Q: What does MACE-MPA-0 (machine-learned potential) give for intermetallic Mg6Zr3Sc5 [Amm2, orthorhombic] (Amm2-type order, 50% pairs of dissimilar atoms)?
A: The energy measured from that of the Amm2 ordering with an unlike-pair fraction of 62% is -5.574 meV per atom.